Simulation summary

r2SCAN + a Boltzmann size-effect model predicts that L12 Ni3Si ((110) top surface, current along [001], single crystal with fully diffuse surfaces) (remark: not checked against measurements; its bulk resistivity comes from a calculation that missed its lab check) has a 295 K resistivity of a square nanowire, 5 nm × 5 nm cross-section of 73.7 micro-ohm cm, a 295 K resistivity of a square nanowire, 10 nm × 10 nm cross-section of 55.5 micro-ohm cm and a 295 K resistivity of a square nanowire, 20 nm × 20 nm cross-section of 45.7 micro-ohm cm.

r2SCAN + a Boltzmann size-effect model predicts that CsCl-type RhBe ((001) top surface, current in that plane and perpendicular to [100], single crystal with fully diffuse surfaces) (remark: not checked against measurements; its bulk resistivity comes from a calculation that missed its lab check) has a 295 K resistivity of a square nanowire, 5 nm × 5 nm cross-section of 15.8 micro-ohm cm, a 295 K resistivity of a square nanowire, 10 nm × 10 nm cross-section of 10.9 micro-ohm cm and a 295 K resistivity of a square nanowire, 20 nm × 20 nm cross-section of 8.36 micro-ohm cm.

r2SCAN + a Boltzmann size-effect model predicts that tetragonal W5Si3 ((101) top surface, current in that plane and perpendicular to [11-1], single crystal with fully diffuse surfaces) (remark: not checked against measurements; its bulk resistivity comes from a calculation that missed its lab check) has a 295 K resistivity of a square nanowire, 5 nm × 5 nm cross-section of 71.9 micro-ohm cm, a 295 K resistivity of a square nanowire, 10 nm × 10 nm cross-section of 58.3 micro-ohm cm and a 295 K resistivity of a square nanowire, 20 nm × 20 nm cross-section of 51.7 micro-ohm cm.

r2SCAN with spin–orbit coupling + a Boltzmann size-effect model predicts that LiIr (No. 187) (averaged over orientations, single crystal with fully diffuse surfaces) (remark: not checked against measurements; its bulk resistivity comes from a calculation that missed its lab check) has a 295 K resistivity of a square nanowire, 5 nm × 5 nm cross-section of 807 micro-ohm cm, a 295 K resistivity of a square nanowire, 10 nm × 10 nm cross-section of 564 micro-ohm cm, a 295 K resistivity of a square nanowire, 20 nm × 20 nm cross-section of 444 micro-ohm cm and a 295 K resistivity of a square nanowire, 50 nm × 50 nm cross-section of 376 micro-ohm cm.

r2SCAN + a Boltzmann size-effect model predicts that C15 TiCr2 ((001) top surface, current along [110], single crystal with fully diffuse surfaces) (remark: not checked against measurements; its bulk resistivity comes from a calculation that missed its lab check) has a 295 K resistivity of a square nanowire, 5 nm × 5 nm cross-section of 38.5 micro-ohm cm, a 295 K resistivity of a square nanowire, 10 nm × 10 nm cross-section of 26.5 micro-ohm cm and a 295 K resistivity of a square nanowire, 20 nm × 20 nm cross-section of 20.2 micro-ohm cm.

r2SCAN + a Boltzmann size-effect model predicts that Zr2Al (No. 140) ((101) top surface, current along [11-1], single crystal with fully diffuse surfaces) (remark: not checked against measurements; its bulk resistivity comes from a calculation that missed its lab check) has a 295 K resistivity of a square nanowire, 5 nm × 5 nm cross-section of 77.5 micro-ohm cm, a 295 K resistivity of a square nanowire, 10 nm × 10 nm cross-section of 61.4 micro-ohm cm and a 295 K resistivity of a square nanowire, 20 nm × 20 nm cross-section of 54.0 micro-ohm cm.

r2SCAN + a Boltzmann size-effect model gives LuPd2Si2 (No. 139) ((110) top surface, current along [1-11], single crystal with fully diffuse surfaces) (remark: not checked against measurements; its bulk resistivity comes from a calculation that missed its lab check) a 295 K resistivity of a square nanowire, 5 nm × 5 nm cross-section of 28.5 micro-ohm cm, a 295 K resistivity of a square nanowire, 10 nm × 10 nm cross-section of 20.3 micro-ohm cm and a 295 K resistivity of a square nanowire, 20 nm × 20 nm cross-section of 16.3 micro-ohm cm.

r2SCAN + a Boltzmann size-effect model gives BaAg5 (No. 191) (averaged over orientations, single crystal with fully diffuse surfaces) (remark: not checked against measurements; its bulk resistivity comes from a calculation that missed its lab check) a 295 K resistivity of a square nanowire, 5 nm × 5 nm cross-section of 67.6 micro-ohm cm, a 295 K resistivity of a square nanowire, 10 nm × 10 nm cross-section of 48.2 micro-ohm cm, a 295 K resistivity of a square nanowire, 20 nm × 20 nm cross-section of 38.4 micro-ohm cm and a 295 K resistivity of a square nanowire, 50 nm × 50 nm cross-section of 32.8 micro-ohm cm.